Simulation summary

Ni2Ac2I in P-6m2 by r2SCAN+rVV10 => interband ε2 (0.5 eV) 22, interband ε2 (0.75 eV) 11, interband ε2 (1 eV) 12, interband ε2 (1.25 eV) 26, interband ε2 (1.5 eV) 25, interband ε2 (2 eV) 10
Sn2CdO2Br2 in C2/m by r2SCAN+rVV10 => hole density of states mass 4.0 m_e, effective density of valence states at 300 K 2e+20 per cm³, distance to the next valence band 0.51 eV
Tutton's salt Cs2Fe(SO4)2·6H2O by r2SCAN+U shifted to the HSE06 gap => refractive index at long wavelengths 1.54, electronic permittivity 2.36, refractive index at 589 nm 1.55, birefringence at long wavelengths 0.013, birefringence at 589 nm 0.014, Abbe number 71; vs experimental value: refractive index 1.5094 (at 589 nm, greatest principal value, 298 K), size of the birefringence 0.0091 (monoclinic Tutton's salt, single crystal, at 589 nm)
Ga6Ni6Hf in Immm by r²SCAN => mean Bader basin volume (Hf) 14.0 Å³, mean Bader basin volume (Ni) 12.2 Å³, mean Bader basin volume (Ga) 13.6 Å³
Pt2CrSi3 in Pmc2_1 by r²SCAN => largest spin moment within a sphere 0.66 μB, best other order less best altermagnet -8.8 meV per magnetic atom
Au5Ta in C2/m by HSE => calculated band gap 0.00 eV
InRuCo2N in P4/mmm by r²SCAN => formation energy 0.05 eV per atom
ErNaO2 in C2/c by r2SCAN shifted to the HSE06 gap (remark: 4f levels left out) => onset of direct absorption at 1 per μm 5.89 eV, calculated onset above band gap 0.02 eV, onset of direct absorption at 10 per μm 6.47 eV, direct absorption at 589 nm 0.00 per μm, efficiency of an ideal solar cell 0.5 μm thick by direct absorption 0.0 %